Calculated properties

Q: What does DFT-r2SCAN give for a (100)-oriented surface of Y2Sc2AlN5 (space group #12) (14.1-Å-thick slab) (remark: doubtful: the gap is so narrow that the bands may be crossed or inverted)?
A: The theoretical band gap is 0.02 eV.